DFT results

HfZrGa2 (Cc), Pb substituting for Ga (next to 2 Ga, 3 Hf and 4 Zr), 1 in 16; BEEF-vdW; DOS near E$_{F}$ (about ±0.4 eV) 0.572 states/eV per atom
ordered Zr$_{0.2}$Ti$_{0.8}$Se$_{2}$ (P$\bar{3}$m1), neutral missing Ti atom (site 2 of 2), cell size N$_{atoms}$ = 45; r²SCAN; DOS near E$_{F}$ (about ±0.4 eV) 0.356 states/eV per atom
Cu$_{3}$NiPd$_{4}$ (P4/mmm), neutral missing Cu atom (site 3 of 3), cell size N$_{atoms}$ = 32; r²SCAN; DOS near E$_{F}$ (about ±0.4 eV) 0.702 states/eV per atom; spin polarisation near the Fermi level -31.87 %; net magnetic moment of the simulation cell (spin only) 6.671 Bohr magnetons; highest spin moment of any atom 1.224 Bohr magnetons
AlCuRhTi (F$\bar{4}$3m), Ga on the Al site, substituted fraction x = 1/8; OFR2; DOS near E$_{F}$ (about ±0.4 eV) 0.676 states/eV per atom
Ge$_{5}$SY$_{8}$ (I$\bar{4}$), As on the Ge site (site 2 of 2), substituted fraction x = 1/10; HSE (remark: doubtful: the cells may differ in a second way, such as a distortion that only some of them made, so their differences needn't come from the stated change); DOS near E$_{F}$ (about ±0.4 eV) 0.597 states/eV per atom
L12 Cu$_{3}$Pd; rev-vdW-DF2; DOS near E$_{F}$ (about ±0.4 eV) 0.400 states/eV per atom
Al$_{3}$As$_{3}$B$_{5}$P$_{5}$ (P3m1), S on the P site (site 1 of 5), substituted fraction x = 1/15; GGA-PBEsol; DOS near E$_{F}$ (about ±0.4 eV) 0.123 states/eV per atom
Ca$_{2}$Co$_{2}$Mg (C2/m); GGA-PBEsol; DOS near E$_{F}$ (about ±0.4 eV) 0.951 states/eV per atom; spin polarisation near the Fermi level -40.11 %; Hill-averaged shear modulus G$_{H}$ 23.76 GPa; Hill-averaged Young's modulus 62.52 GPa; highest spin moment of any atom 0.934 Bohr magnetons; Poisson's ratio (Hill) 0.316
Nb5Ir4Zn (P4/mmm), Ta substituting for Nb (site 2 of 3), 1 in 20; GGA-PBEsol; DOS near E$_{F}$ (about ±0.4 eV) 0.792 states/eV per atom
Ba4AuGa (P4/mmm), Y substituting for Ba (next to 5 Ba and 4 Ga), 1 in 16; SOGGA11; DOS near E$_{F}$ (about ±0.4 eV) 0.932 states/eV per atom
Ag$_{2}$In (P$\bar{6}$2m), Cd on the In site (site 1 of 2), Cd doping level: 16.7%; SCAN (remark: doubtful: the k-mesh, or the interpolation on it, may be too coarse); DOS near E$_{F}$ (about ±0.4 eV) 0.223 states/eV per atom
CrFe$_{2}$Ni$_{5}$ (I4/mmm); GGA-PBEsol (remark: doubtful); DOS near E$_{F}$ (about ±0.4 eV) 0.985 states/eV per atom; spin polarisation near the Fermi level -54.75 %; highest spin moment of any atom 2.572 Bohr magnetons